Formula & Case & Functional & Remark & Initial-state ΔBE(O 1s) vs. the O mean in the defect-free film [eV] & ΔE$_B$(O 1s, initial state) with respect to the same site in the defect-free cell [eV] \\
\hline
amorphous InGaZnO4 of low density (5.24 g/cm³) & O atom (bonded to 2 In and 2 Zn; to 2 In and 1 Zn without the defect; 3.40 Å from the defect) at an O vacancy (charge +2; the missing O was bonded to 1 In, 1 Ga and 1 Zn; nearest metals Zn at 2.2 Å, Ga at 3.0 Å, Zn at 3.4 Å, In at 3.4 Å and Zn at 3.4 Å) & DFT-r2SCAN & not checked against measurements; a learned potential made the glass; the structure isn't a minimum in HSE06; includes a lasting rearrangement of the glass; without the cell's charged background, about 0.2 eV higher per unit of positive charge; with the core hole its sign may differ & -0.13 & 0.13 \\